DFT results

When NiFe (C2/m, #12) (-0.75% (100) biaxial strain) is calculated with PET-OMat-S (machine-learned potential), the E(ε) − E(0) is 1.491 meV atom⁻¹ and the mean biaxial stress (tension positive) is -2.818 GPa.

We ran DFT (PBE) on a sheet of W2S3Se (+3% biaxial strain in its plane) and found that its E(ε) − E(0) is 26.27 meV atom⁻¹ and its mean normal membrane stress (tension positive) is 4.498 N/m.

When LaYNb2O8 (C2, #5) (+2.25% [100]/[010] shear strain) is calculated with MACE-MPA-0 (machine-learned potential), the E(ε) − E(0) is 0.768 meV atom⁻¹ and the shear stress is 0.806 GPa.

We ran DFT (PBE) on CdZnSeTe (R3m) (+0.8% biaxial strain in the (0001) plane) and found that its E(ε) − E(0) is 0.906 meV atom⁻¹ and its mean biaxial stress (tension positive) is 0.682 GPa.

We ran MACE-MPA-0+D3(BJ) (machine-learned potential) on tetradymite-type Sb2SeTe2 (R-3m, #166) (+3% (0001) biaxial strain) and found that its E(ε) − E(0) is 8.407 meV atom⁻¹ and its mean biaxial stress (tension positive) is 1.487 GPa.

When NbW2Mo2 (Cm) (+1.2% biaxial strain in the (001) plane) is calculated with PET-MAD-S 1.6 (machine-learned potential), the E(ε) − E(0) is 4.904 meV atom⁻¹ and the mean biaxial stress (tension positive) is 4.041 GPa.

We ran SevenNet-l3i5+D3(BJ) (machine-learned potential) on elemental selenium (P3_121, #152) (-2.4% (0001) biaxial strain) and found that its E(ε) − E(0) is 3.570 meV atom⁻¹ and its mean biaxial stress (tension positive) is -0.970 GPa.

We ran PET-MAD-S 1.6 (machine-learned potential) on PtZnSeTe (P4/mmm, #123) (-1.2% [110] uniaxial strain) and found that its E(ε) − E(0) is 1.637 meV atom⁻¹ and its uniaxial stress (+ tensile, − compressive) is -2.161 GPa.

We ran DFT (r2SCAN) on an atomically thin sheet of molybdic anhydride (strained +1% along both in-plane axes) and found that its E(ε) − E(0) is 1.449 meV atom⁻¹ and its mean normal membrane stress (tension positive) is 1.522 N/m.

When tantalum(III) nitride (P-62m, #189) (+1.5% (0001) biaxial strain) is calculated with PET-OMAD-S (machine-learned potential), the E(ε) − E(0) is 9.823 meV atom⁻¹ and the mean biaxial stress (tension positive) is 9.019 GPa.

We ran PET-MAD-S 1.6 (machine-learned potential) on LiPb2O6I (Fm-3m, #225) (-1.5% (111) biaxial strain) and found that its E(ε) − E(0) is 3.914 meV atom⁻¹ and its mean biaxial stress (tension positive) is -3.304 GPa.

We ran MACE-MPA-0 (machine-learned potential) on andalusite (Al2SiO5) (-1.5% (001) biaxial strain) and found that its E(ε) − E(0) is 3.991 meV atom⁻¹ and its mean biaxial stress (tension positive) is -3.932 GPa.

We ran PET-OMat-S+D3(BJ) (machine-learned potential) on ScInAlGaO6 (R3, #146) (-1.5% (0001) biaxial strain) and found that its E(ε) − E(0) is 6.155 meV atom⁻¹ and its mean biaxial stress (tension positive) is -6.234 GPa.

We ran MACE-MPA-0 (machine-learned potential) on Ni3Fe (R-3m, #166) (-2% [11-20] uniaxial strain) and found that its E(ε) − E(0) is 3.522 meV atom⁻¹ and its uniaxial stress (+ tensile, − compressive) is -5.279 GPa.

When trigonal tellurium (+0.8% (0001) biaxial strain) is calculated with PBE+D3(BJ), the E(ε) − E(0) is 0.481 meV atom⁻¹ and the mean biaxial stress (tension positive) is 0.316 GPa.

When Mo3ReS8 (Imm2, #44) (+1.5% [100] uniaxial strain) is calculated with rev-vdW-DF2, the E(ε) − E(0) is 2.037 meV atom⁻¹ and the uniaxial stress (+ tensile, − compressive) is 2.118 GPa.